H_i near the a-SiO2/1L-MoS2 interface (0.4 Å into the monolayer MoS2 from interface 2, bonded to 1 O at charge +1, bonded to 1 S at charge -1) was studied in HSE06+D3(BJ) (remark: one site in one model), where its integrated spin density in charge state 0 equals 1 μB, its minimum bond length at the H atom (H–S bond), charge state 0 equals 1.374 angstrom, its intrinsic atomic orbital charge, H atom, q = 0 equals 0.10 e and its max. Hirshfeld spin per atom (Mo, q = 0) equals 0.68 μB.

The reaction Ga(CH3)3(g) → Ga(CH3)2* + CH3* (dissociative adsorption; Ga(CH3)2 goes to the N atom and CH3 to the Ga atom) at two bonded surface atoms (bare Ga and bare N) on clean GaAs(110) (1.35 nm² cell) was studied in rev-vdW-DF2//r²SCAN+rVV10 (remark: not checked against measurements), where its ΔE_rxn from the separated reactants to the product equals -1.55 eV.

A surface Ti atom (bonded to 5 N, and to Cl of the adsorbate; level with the adsorbate-free surface's top heavy atom; one of 3 alike) beside intact adsorbed WOCl4 on clean TiN(100) surface (coverage 0.86 per nm²) was studied in r²SCAN+rVV10, where its length of the shortest titanium–nitrogen bond equals 2.10 angstrom, its longest Ti–N bond equals 2.16 angstrom and its distance from surface Ti to the bonded Cl atom of the adsorbate equals 2.43 angstrom.

Within PBEsol on HSE06 geometries, a Li–Ga defect pair (Li(Al)–Ga(Al)) in aluminium nitride (AlN) (charge 0, spin 1, about Cs symmetry, nucleus: N with 3 Al at 1.83 to 1.86 Å and 1 Li at 1.90 Å, 3.4 Å from the atom with the most spin, mean of 2 alike) is found to have an isotropic part of the nitrogen-14 hyperfine tensor of 2.46 MHz, a ¹⁴N anisotropic hyperfine constant b (A∥ = a + 2b) of 3.07 MHz, a quadrupolar coupling constant C_Q for nitrogen-14 of -0.62 MHz and a Voronoi spin population of the atom of 0.145 electrons.

Within HSE06, a Li–Ca defect pair (Li(i)–Ca(Ga)) in beta-gallium sesquioxide (C2/m, No. 12) (charge +1, spin 1/2, on the Ga site with 6 O at a mean 2.00 Å, about C1 symmetry, nucleus: Ca with 6 O at 2.14 to 2.31 Å, part of the defect, 2.31 Å from the atom with the most spin) is found to have a calcium-43 NQCC of -3.97 MHz, an asymmetry parameter of the electric-field-gradient (EFG) tensor of 0.61, a Voronoi spin population of the atom of -0.001 electrons, a l = 0 projected spin population in the atom's PAW sphere of -0.001 electrons and a d contribution to the site's PAW-sphere spin magnetisation of -0.001 electrons.

Within HSE06, a Zr–S defect pair (Zr(Si)–S(O)) in quartz (silicon(IV) oxide) (P3221, No. 154) (charge -1, spin 1/2, about C1 symmetry, nucleus: O with 2 Si at 1.62 Å, 3.3 Å from the atom with the most spin) is found to have a local p-channel spin population (PAW-sphere projection) of 0.002 electrons.

Within r²SCAN+rVV10, a neutral S atom on Si's site in clean Si(001)-2x1 with its in-plane lattice constant changed by −3.0% (2.22 nm² cell) is found to have an average S-host bond distance d_avg (surface atomic layer) of 2.32 angstrom, an avg. S-host bond length (S in atomic layer 2) of 2.35 angstrom, a mean nearest-neighbour S–host distance in the third atomic layer, between dimer rows of 2.43 angstrom, a mean host–S bond length for substitutional S in the fourth atomic layer between the dimer rows of 2.43 angstrom and a mean nearest-neighbour S–host distance in the ninth atomic layer of 2.41 angstrom.

Within r²SCAN+rVV10, α-Al2O3(1-102) following HF adsorption on the bare surface to θ = 1.6 nm⁻² (1.22 nm² cell) is found to have a mean Bader charge of added F bonded to 1 Al of -0.88 e and an average F-Al distance for added F with 1 bonded Al neighbors of 1.718 angstrom.

Within RPBE//rev-vdW-DF2, CH3OH(ads) → CH2OH(ads) + H(ads) on Rh(211) at a CH2CHCH2 precoverage of 2.8 nm⁻² (1.07 nm² cell) (remark: not checked against measurements) is found to have a reaction energy with each species adsorbed separately of 0.23 eV.

A Ga atom (bonded to 4 O; 3.60 Å from the defect) at an O vacancy holding one H (charge +1; as H on metal; the missing O was bonded to 1 In and 2 Ga; nearest metals Ga at 1.6 Å, Ga at 2.0 Å, In at 2.5 Å, Ga at 3.3 Å and Ga at 3.6 Å) in a-InGaO (In:Ga = 1:5) was studied in HSE06 on r²SCAN geometries (remark: such values missed their lab check; a learned potential made the glass), where its C_Q(⁷¹Ga) equals 24.6 MHz.

the gas-phase dissociative ionization e⁻ + NiMe2(tmeda) → NiMe2 + tmeda⁺ + 2 e⁻ (tmeda: tetramethylethylenediamine) was studied in ωB97M-V//ωB97X-D3(BJ) (remark: not checked against measurements; a ground state's spin is unsure), where its minimum energy thermochemically required for the reaction at 0 K equals 8.92 eV.

the gas-phase dissociative ionization e⁻ + La(OH)(OiPr)2 → La(OiPr)2⁺ + OH + 2 e⁻ was studied in r²SCAN-D4//ωB97X-D3(BJ) (remark: not checked against measurements), where its minimum energy thermochemically required for the reaction at 0 K equals 9.64 eV.

An O atom (neighbours Zn at 1.90 Å (which has 4 O), Zn at 2.08 Å (4 O), In at 2.17 Å (5 O), In at 2.47 Å (5 O); 2.8 Å from the defect) at interstitial H (charge -1; as H on metal; nearest metals In at 1.9 Å, In at 2.0 Å, Zn at 2.9 Å, In at 3.1 Å and In at 3.1 Å) in amorphous In-Zn oxide (In:Zn = 2:1) was studied in LAK ΔSCF on r²SCAN geometries (remark: not checked against measurements; a learned potential made the glass; usually not the lowest form at this charge; without the cell's charged background, about 0.2 eV higher per unit of positive charge), where its oxygen 1s core-level binding energy minus its mean value in the film without defects equals -0.74 eV.

the gas-phase dissociative ionization e⁻ + NbF5(NCMe) → NbF5⁺ + MeCN + 2 e⁻ (NCMe: acetonitrile) was studied in B2GP-PLYP-D3(BJ)//ωB97X-D3(BJ) (remark: not checked against measurements), where its minimum energy thermochemically required for the reaction at 0 K equals 14.14 eV.

H on IrSi(011) (b < a < c), Si-terminated and precovered with 7.6 Si adatoms/nm² (1.57 nm² cell) was studied in RPBE//rev-vdW-DF2 (remark: the same calculation in rev-vdW-DF2 missed its lab check on clean surfaces), where its H2(g)-referenced formation energy equals -0.43 eV and its coverage-induced change in adsorption energy from the clean surface (positive if weaker) equals -0.20 eV.

Within r²SCAN with semicore states, the 72 In atoms in am-In2O3 (defect-free, quenched sample 5) (remark: such values missed their lab check, which had only other elements; a learned potential made the glass) is found to have a site-averaged absolute value of C_Q for ¹¹⁵In (all In sites) of 210 MHz, a mean absolute value of C_Q (e²qQ/h) for ¹¹⁵In in the 24 InO5 polyhedra of 224 MHz and a mean absolute value of C_Q (e²qQ/h) for ¹¹⁵In in the 46 InO6 polyhedra of 200 MHz.